Calculated properties

BaSn$_{3}$Te$_{4}$ (Pm$\bar{3}$m) by DFT (PBEsol) (remark: doubtful: the gap is so narrow that the bands may be inverted) -> mean electron mass 0.10 electron masses
GaHNaSb (P3m1) by DFT (PBEsol) -> elastic Debye temperature 248.1 K
Mg$_{5}$S$_{3}$SeTe (Imm2), under +2.25% shear between [100] and [010] by DFT (r2SCAN) -> computed band gap 2.3 eV
Al$_{6}$CoGe$_{2}$ (P$\bar{6}$2m) by SCAN -> volume 16 Å³ per atom
Y2Se3 (Fddd) by DFT (PBEsol) -> lowest optical phonon at the zone centre (negative if imaginary) 41.56 cm⁻¹
BaCu2P2 (I4/mmm) by DFT (PBEsol) -> density of states within about 0.2 eV of the Fermi level 0.479 states/eV per atom, shear modulus (Hill average) 40.96 GPa, Young's modulus (Hill average) 103.9 GPa, elastic constant C11 160.6 GPa, elastic constant C12 26.91 GPa, elastic constant C13 58.96 GPa
Al$_{3}$As$_{4}$GaIn$_{2}$P$_{2}$ (Cm), at 4 GPa by N12 -> computed smallest direct gap 0.940 eV
Hg$_{4}$SSe$_{2}$Te (P2/m) by DFT (PBEsol) -> volume 23 Å³ per atom
Mg$_{2}$Sc$_{2}$Zr (I4/mmm) by DFT (r2SCAN) -> lattice constant a 3.258 Å, lattice constant c 22.14 Å, density 3.248 g/cm³, mean distance to the nearest neighbour 3.154 Å
CdNa$_{2}$SnTe$_{4}$ (I$\bar{4}$), with the lattice vectors of Na$_{2}$ZnSnTe$_{4}$ by AM05+U -> computed smallest direct gap 1.212 eV
PdTa$_{3}$ (Pm$\bar{3}$n) by optB88-vdW -> density of states within about 0.2 eV of the Fermi level 1.093 states/eV per atom
Al$_{2}$ScSn (P4/mmm) by DFT-LDA -> computed band gap 0.0 eV